| Formula | Symmetry | System | Functional | Electron affinity [eV] |
|---|---|---|---|---|
| BeHg5Te6 | Cm | (010) surface, 13.5 Å film | DFT-PBEsol | 4.31 |
| SiTe2 | - | point defect Sn(Si) in a sheet, 1 in every 8 substituted | DFT-PBEsol | 4.14 |
| Na3LaCl6 | #148 | (11-20) face, 3.5 Å thick film | DFT-PBEsol | 2.62 |
| FrTlCl3 | - | (110)-oriented film, roughly 8 angstroms thick | DFT-PBEsol | 4.48 |
| Ga3N2P | #157 | (10-10) face, 10.2 Å thick film | GAM | 4.16 |
| Sr2CaP4 | Fdd2 | (010) surface, 4.3 Å film | DFT (LDA) | 2.11 |
| MoSSe | - | 2D sheet | HISS | 4.03 |
| ordered Sn0.4Ge0.6Se0.4Te0.6 | #160 | (11-20) face, 6.3 Å thick film | DFT-PBEsol | 4.26 |
| CsK2Cl3 | Immm | (010) surface, 6.6 Å film | DFT-PBEsol | 1.14 |
| InSb2S4F | - | 2D sheet | hybrid DFT (HSE06) | 3.88 |
| MgGeN2 | I-42d | (110) surface, 10.0 Å film | DFT (LDA) | 3.56 |
| Mg2HgS3 | #43 | (010) face, 6.1 Å thick film | hybrid DFT (HSE06) | 3.40 |